Computed values

At the DFT (r2SCAN) level, Er3Pt4 (R-3) shows a unscreened plasma energy of free electrons of 3.05 eV, a least unscreened plasma energy over polarisations of 2.92 eV, a lowest plasmon of 13.05 eV, a plasmonic quality −ε1/ε2 at 633 nm of 0.06, a sunlight absorbed by an opaque piece of 41 % and a daylight through a 10 nm film of 23 %.
According to DFT (r2SCAN), Nb6VRh (Pm-3, No. 200) has a unscreened plasma energy of free electrons of 3.93 eV, a lowest plasmon of 10.40 eV, a plasmonic quality −ε1/ε2 at 633 nm of 0.25, a sunlight absorbed by an opaque piece of 32 %, a daylight through a 10 nm film of 12 % and a mean interband ε2 from 800 to 2500 nm of 68.
At the DFT (r2SCAN) level, Cu5Ge (Cmmm, No. 65) shows a unscreened plasma energy of free electrons of 7.78 eV, a least unscreened plasma energy over polarisations of 7.44 eV, a lowest plasmon of 17.34 eV, a plasmonic quality −ε1/ε2 at 633 nm of 1.5, a sunlight absorbed by an opaque piece of 23 % and a daylight through a 10 nm film of 38 %.
At the DFT (r2SCAN) level, CaYIn2 (P4/mmm, No. 123) shows a unscreened plasma energy of free electrons of 4.65 eV, a least unscreened plasma energy over polarisations of 4.45 eV, a lowest plasmon of 11.92 eV, a plasmonic quality −ε1/ε2 at 633 nm of 0.05, a sunlight absorbed by an opaque piece of 40 % and a daylight through a 10 nm film of 18 %.